DFT results

La₃PdZn(110) surface (space group C2/m, monoclinic) (10.4 Å thick film) was studied in SG4, where its work function equals 2.74 eV.

Within DFT (r2SCAN), Hg₂Zn₄S₂TeSe₃ (space group Cm, monoclinic) is found to have a theoretical energy gap of 0.48 eV.

Within PET-OMAD-S (machine-learned potential), LiCaAs (space group Pnma, orthorhombic) is found to have a volume per atom of 20.0 A^3/atom.

The (110) surface of Ba2SeTe (space group P4/mmm) (6.8 Å film) was studied in hybrid DFT (HSE06), where its conduction band minimum below the vacuum level equals 2.07 eV.